We ran BEEF-vdW on Al3MoC4 (R-3m) and found that its calculated band gap is 0.00 eV.
We ran PBEsol on In4B3P7 (Imm2) and found that its calculated smallest direct gap is 0.313 eV.
When Sc2Al3InN6 (P1) (using the Ga2Al3InN6 cell parameters) is calculated with PBEsol, the onset of strong absorption (10 per μm) is 3.659 eV, the reflectance at 589 nm is 20.18 %, the refractive index at 589 nm is 2.631, the extinction coefficient at 589 nm is 0.000, the refractive index at 193 nm is 2.015 and the extinction coefficient at 193 nm is 1.879.
We ran r2SCAN on VNi2Ge (P21/m) and found that its formation energy is -0.23 eV/atom.
When InGa4AlP6 (Pmm2) is calculated with r2SCAN+D3(BJ) (remark: doubtful: it includes the strain energy of another functional's geometry), the formation energy is -0.51 eV/atom.
When TiTa4Mn5 (P4/mmm) is calculated with PET-OMat-S (machine-learned potential), the elastic constant C44 is 72.10 GPa, the Poisson's ratio (Hill average) is 0.306, the longitudinal speed of sound in a polycrystal is 5.272 km/s, the transverse speed of sound in a polycrystal is 2.788 km/s and the elastic Debye temperature is 383.8 K.
When Sn4S4Se3Te (P3m1) is calculated with rev-vdW-DF2, the volume is 25.4 Å³/atom.
When Cr2Co5Ni (I4/mmm) is calculated with r2SCAN+rVV10, the magnetic moment is 1.39 μB/atom.
When WIrCoCu (F-43m) (pressure: 6 GPa) is calculated with SevenNet-l3i5 (machine-learned potential), the volume is 13.3 Å³/atom.
When Cr3SnO8 (P2) is calculated with r2SCAN, the reflectance at 589 nm is 16.42 %, the refractive index at 589 nm is 2.072, the extinction coefficient at 589 nm is 0.692, the refractive index at 193 nm is 1.882 and the extinction coefficient at 193 nm is 1.597.
When CuTi2Sb3 (P-4m2) is calculated with PBEsol, the density of states within about 0.2 eV of the Fermi level is 0.773 states/eV per atom, the shear modulus (Hill average) is 58.53 GPa, the Young's modulus (Hill average) is 148.3 GPa, the elastic constant C11 is 167.3 GPa, the elastic constant C12 is 89.25 GPa and the elastic constant C13 is 66.07 GPa.
When VSnGe (P3112) is calculated with PET-OMat-S (machine-learned potential), the elastic constant C44 is 72.94 GPa, the Poisson's ratio (Hill average) is 0.273, the longitudinal speed of sound in a polycrystal is 5.163 km/s, the transverse speed of sound in a polycrystal is 2.884 km/s and the elastic Debye temperature is 369.8 K.
When Lu2S3 (Pnma) (+2% axial strain in the [001] direction) is calculated with HSEsol, the calculated smallest direct gap is 1.469 eV.
When AgCu2Cl4 (P-42m) (at 4 GPa) is calculated with WC (remark: doubtful: the average over energy may be far from the value at the Fermi level itself, and can even change the other way), the density of states within about 0.2 eV of the Fermi level is 0.982 states/eV per atom.
We ran PBEsol on SrCaN4 (C2) and found that its bulk modulus is 70 GPa.
When C16H24B2P2 (P-1) (at 2 GPa) is calculated with HSE06+D3(BJ), the calculated smallest direct gap is 4.869 eV and the hole mass (harmonic mean over directions) is 1.597 m_e.
When IrNTe (P21/c) is calculated with r2SCAN, the volume is 15.6 Å³/atom.
When KNaZn3O4 (Cm) (biaxial ε∥ = +0.75%, (001) plane) is calculated with r2SCAN (remark: doubtful), the hole mass (harmonic mean over directions) is 1.299 m_e.
When LaCrCl2F4 (I4/mmm) (magnetic moments reversed on every other (110) plane) is calculated with r2SCAN, the volume is 22.9 Å³/atom.
When Sr3Sc2ZrO9 (P-3m1) is calculated with PBEsol, the volume is 13.8 Å³/atom.
When Ba4TeSI2 (P-1) is calculated with r2SCAN, the volume is 40.2 Å³/atom.
We ran r2SCAN on FeZn6 (Fm-3m) (magnetic moments reversed on every other (111) plane) and found that its density of states within about 0.4 eV of the Fermi level is 0.359 states/eV per atom, its largest spin moment on one atom is 2.306 μB and its energy relative to the ferromagnetic start is 54.83 meV per Fe atom.
We ran WC on Y2PdZn (P4/mmm) and found that its density of states within about 0.2 eV of the Fermi level is 0.642 states/eV per atom and its mean Fermi velocity is 4.387 10⁵ m/s.
We ran PBEsol on NaLiV2S4 (P-3m1) (using the NaLiTa2S4 cell parameters) and found that its bulk modulus is 58 GPa.